Calculated properties

At the r2SCAN level, V₂ZnAl (space group P4/mmm) shows an interband ε2 at 3 eV of 23 and an interband ε2 at 5 eV of 8.3.
According to r2SCAN, LaNiPdSi2 (space group I-4m2) has a nearest-neighbour Ni–Si distance of 2.42 angstrom, a nearest-neighbour Pd–Si distance of 2.42 angstrom and a nearest-neighbour La–Si distance of 3.22 angstrom.
At the r2SCAN level, Sr3YbIrO6 (space group R-3c) shows an E_form of -2.69 eV per atom.
According to r2SCAN, LiCaPO4 (space group P31c) has a Li-site Vzz of -0.148 ×10²¹ V/m², a ηQ(Li) of 0.72, a Li quadrupolar coupling magnitude of 0.143 MHz, a maximum lithium nuclear quadrupole resonance (NQR) frequency of 0.078 MHz, a Ca-site Vzz of -2.48 ×10²¹ V/m² and a ηQ(Ca) of 0.66.
At the r2SCAN level, NiIrAs (space group P4/nmm) shows an incompressibility of 227 GPa.
According to r2SCAN+rVV10, KAt (space group Fm-3m) has an electron effective mass m* of 0.28 m_0.
At the r2SCAN level, Hf2MnPd (space group P4/mmm) shows a C11 of 277 GPa, a C12 of 95.9 GPa, a C13 of 136 GPa, a C33 of 238 GPa, a C44 of 66.2 GPa and a C66 of 51.9 GPa.
According to r2SCAN, SrCaPd2Zn2 (space group P-3m1) has a nearest-neighbour Pd–Zn distance of 2.53 angstrom, a nearest-neighbour Ca–Zn distance of 3.12 angstrom and a nearest-neighbour Sr–Pd distance of 3.36 angstrom.
According to r2SCAN+rVV10, SiI₃ (space group R3̄) has a Si 3p electron count per atom (filled states) of 2.4, an I 5p electron count per atom (filled states) of 5.1 and a normalized first moment of the occupied I 5p projected density of states about the VBM of -1.44 eV.
According to r2SCAN+rVV10, Ca₂CdAs₂ (space group Cmc2₁) has a K of 45.2 GPa.
At the r2SCAN+rVV10 level, the 119Sn Mössbauer spectrum of SrSnAs (space group P4/nmm) shows a Sn Mössbauer shift δ (w.r.t. CaSnO₃ or SnO₂) of 2.38 mm/s, a tin quadrupole splitting Δ of 1.50 mm/s, a Sn-site Vzz of -18.1 ×10²¹ V/m² and a ηQ(Sn) of 0.00.
According to r2SCAN, Na₃VOS₃ (space group Pnma) has a mh* along b of 3.0 m_0, a c-axis hole mass mh,c of 5.5 m_0 and a hole effective mass along a of 7.1 m_0.
At the r2SCAN level, TiFeRh4Zn2 (space group P4/mmm) shows an unscreened plasma energy of the conduction electrons of 3.22 eV, a minimum unscreened plasma energy over polarizations of 2.88 eV, a lowest volume plasmon energy Ep of 13.55 eV, a solar absorptivity of the opaque material of 42 %, a luminous transmittance T_lum for a 10 nm thin film of 14 % and a spectral width of the indefinite-permittivity range of 0.00 eV.
According to r2SCAN+rVV10 shifted to the HSE06 gap, NaBa₄Ge₃S₁₀Cl (space group P6₃) has a refractive index n (λ → ∞) of 2.17, a high-frequency dielectric constant ε∞ of 4.69, an index of refraction at 589 nm of 2.25, a birefringence in the long-wavelength limit of 0.023, a birefringence (λ = 589 nm) of 0.024 and an Abbe no. of 18.
According to r2SCAN, Nb₈N (space group P4₂/mnm) has a nearest-neighbour Nb–N distance of 2.09 angstrom and a Nb–Nb nearest-neighbor distance of 2.76 angstrom.
According to r2SCAN, SrAg5Sn7 (space group Imm2) has a DOS at EF of 0.36 per eV per atom.